Co$_{3}$FeO$_{8}$ (Cc) by r2SCAN+U → K$_{0}$ 133 GPa
Eu2RhAl4Ge2 (I4/mmm) by r2SCAN meta-GGA → avg. Bader vol. (Eu) 21.3 Å^3, avg. Bader vol. (Rh) 37.0 Å^3, avg. Bader vol. (Al) 9.2 Å^3, avg. Bader vol. (Ge) 32.8 Å^3
Ag$_{2}$PtF$_{6}$ (P4$_{2}$/mnm) by r2SCAN meta-GGA → calculated lowest direct bandgap including spin-orbit interaction 2.04 eV
tetragonal scandium zirconium indium oxide Sc₂ZrInO (#123) by r2SCAN meta-GGA → distance between the nearest scandium and oxygen atoms 2.18 Å, distance between the nearest zirconium and oxygen atoms 2.32 Å, distance between the nearest zirconium and indium atoms 3.09 Å
BaZnIn2Al (I-4m2) by r2SCAN meta-GGA (remark: elastically unstable) → 11 component of the elastic stiffness tensor in Voigt notation 63.8 GPa, 12 component of the elastic stiffness tensor in Voigt notation 47.7 GPa, 13 component of the elastic stiffness tensor in Voigt notation 33.6 GPa, 33 component of the elastic stiffness tensor in Voigt notation 74.2 GPa, 44 component of the elastic stiffness tensor in Voigt notation -8.1 GPa, 66 component of the elastic stiffness tensor in Voigt notation 25.8 GPa
Sc$_{4}$GeBiTe$_{2}$ (P2/m) by r2SCAN+rVV10 → volume 24.6 Å³ per atom
C$_{14}$H$_{8}$O$_{2}$N$_{2}$Br$_{2}$ (P$\bar{1}$) by r2SCAN+rVV10 shifted to the HSE06 gap → refractive index at 589 nm in a direction 42° from the a axis 1.59, refractive index n at 39° from [010] (λ = 589 nm) 2.33, principal refractive index at 589 nm (axis inclined 24° to c) 3.44
Zr2PdGe2 (C2/m) by r2SCAN meta-GGA → 46 component of the elastic stiffness tensor in Voigt notation 9.3 GPa
La6BiTe5 (C2/m) by r2SCAN+rVV10 → Fermi-level DOS including spin-orbit effects 0.62 per eV per atom
SrNiAlSi$_{2}$ (I$\bar{4}$m2) by r2SCAN meta-GGA → worst-axis resistivity scaling figure of merit ρ$_{0}$ × λ 28.2 ×10⁻¹⁶ Ω m²
Ag$_{12}$TeO$_{7}$ (R$\bar{3}$) by r2SCAN meta-GGA → reflectance at a wavelength of 450 nm 30 %, reflectance at a wavelength of 550 nm 30 %, reflectance at a wavelength of 633 nm 26 %, reflectance at a wavelength of 650 nm 26 %
CaRu$_{2}$Zn$_{2}$B (P4/mmm), 99Ru Mössbauer spectrum by r2SCAN meta-GGA → ruthenium isomer shift referenced to metallic ruthenium -0.34 mm/s, Ru quadrupole coupling constant 1.04 mm/s, electric field gradient (EFG) V$_{zz}$ at ruthenium nuclei 13.4 ×10²¹ V/m², quadrupole asymmetry parameter for ruthenium 0.56
UTa$_{2}$OS$_{6}$Cl$_{6}$ (P$\bar{1}$) by r2SCAN+rVV10 → B/G 1.75, longitudinal acoustic velocity 2.47 km/s, speed of sound (transverse waves) 1.41 km/s, mean sound speed 1.56 km/s, Debye characteristic temperature 159 K, minimum phonon thermal conductivity 0.34 W/(m K)
Mg$_{2}$FeO$_{3}$ (Cm) by HSE06 hybrid DFT → magnitude of the largest Fe magnetic moment within atomic spheres 3.46 Bohr magnetons
CaMg$_{6}$Si$_{2}$ (P4/mmm) by r2SCAN meta-GGA → electronic density of states at the Fermi level N(E$_{F}$) 0.37 per eV per atom
Hf$_{2}$Ga$_{5}$ (P4/mbm) by r2SCAN meta-GGA → reflectance at a wavelength of 450 nm 53 %, reflectance at a wavelength of 550 nm 57 %, reflectance at a wavelength of 633 nm 58 %, reflectance at a wavelength of 650 nm 60 %